Calculated properties

[r2SCAN+rVV10] MnFeTe2 (manganese iron telluride) [P-4m2]: number of electrons in occupied 3d states per Mn atom = 5.6, centroid of the occupied Mn 3d PDOS (E_VBM = 0) = -2.86 eV, number of electrons in occupied 3d states per Fe atom = 6.6, centroid of the occupied Fe 3d PDOS (E_VBM = 0) = -3.01 eV, number of electrons in occupied 5s states per Te atom = 1.9, centroid of the occupied Te 5s PDOS (E_VBM = 0) = -11.23 eV
[DFT (r2SCAN)] Ho7Co6Sn23 [P-3m1]: Fermi-level density of states g(EF) in the presence of SOC = 0.27 per eV per atom
[r2SCAN+rVV10 shifted to the HSE06 gap] C5H8N2O [P-1]: direct absorption edge (α = 1 μm⁻¹) = 6.64 eV, calculated energy difference ΔE (absorption onset minus band gap) = 0.14 eV, direct absorption edge (α = 10 μm⁻¹) = 7.10 eV, 589 nm absorption coefficient due to k-conserving transitions = 0.00 per μm, ideal PCE at 0.5 μm absorber thickness (direct transitions only) = 0.0 %
[DFT (r2SCAN)] HfZr3Sn2 [P-4m2]: heat of formation = -0.49 eV/atom
[r2SCAN+U] Na2FeTcF8 [Cmmm]: VB1–VB2 splitting in the spin channel of the VBM = 0.98 eV, energy distance to the opposite-spin VBM = 1.17 eV
[DFT (r2SCAN)] Ba2NdPaO6 (barium neodymium protactinium oxide) [Fm-3m] (remark: 4f levels left out): formation energy relative to the convex hull = 28 meV/atom, ρ = 6.85 g cm⁻³
[DFT (r2SCAN)] YSc2Al9 intermetallic [P4/mmm]: free-carrier plasma frequency = 5.67 eV, √⟨v_F²⟩ = 8.75 ×10⁵ m/s, ρλ = 14.2 ×10⁻¹⁶ Ω m², lowest Drude plasma frequency = 5.49 eV, maximum Drude plasma frequency = 5.76 eV, ρλ along the most favorable axis = 13.7 ×10⁻¹⁶ Ω m²
[DFT (r2SCAN)] Ba2Au4Ga3Bi intermetallic [P-4m2]: minimum gold–gallium bond distance d_min = 2.56 angstrom, minimum gold–bismuth bond distance d_min = 2.91 angstrom, minimum barium–gold bond distance d_min = 3.51 angstrom
[r2SCAN+SOC] C4H14F4N2Si [P21/c]: magnitude of the valence-band spin splitting = 0.00 meV, spin-splitting coefficient αVB = 0.00 eV Å, conduction-band spin splitting = 0.00 meV, coefficient α of the linear-in-k spin splitting in the conduction band = 0.00 eV Å
[r2SCAN shifted to the HSE06 gap] MnN2H4SO4 [Pccn]: n∞ = 1.61, high-frequency dielectric constant = 2.60, n at 589 nm = 1.62, long-wavelength Δn = 0.038, optical anisotropy Δn (589 nm) = 0.040, Abbe number = 73
[DFT (r2SCAN)] CaCoAgGe (calcium cobalt silver germanide) [P4/nmm] (remark: With all its spins parallel, the crystal lies 0.22 meV per spin above this order in r2SCAN, which is far less than in the model. So its spins don't follow the model, and none of these values can be relied on): ⟨μ_spin(Co)⟩ including induced moments = 0.23 Bohr magnetons
[DFT (r2SCAN)] VMo7 intermetallic [R-3m]: Vzz at the V nucleus = 0.09 ×10²¹ V/m², V-site field-gradient asymmetry parameter = 0.00, V quadrupolar coupling magnitude = 0.118 MHz, highest-frequency V NQR line = 0.025 MHz